Calculated properties

We ran transition-state theory on rev-vdW-DF2//r²SCAN+rVV10 on MoCl5 adsorbed on a full inhibitor layer of benzoic acid (bound by PhCOOH → C7H5O2* + ½ H2; 2.0 per nm²) on bare Mo(110) slab (simulation cell cross-section 1.54 nm²) (remark: not checked against measurements; with estimated vibrations) and found that its Arrhenius activation energy of molecular desorption at 400 °C is 1.81 eV, its decadic logarithm of the molecular desorption rate constant in s⁻¹ at 250 °C is 0.5, its decadic logarithm of the molecular desorption rate constant in s⁻¹ at 400 °C is 4.5 and its decadic logarithm of the molecular desorption rate constant in s⁻¹ at 550 °C is 6.9.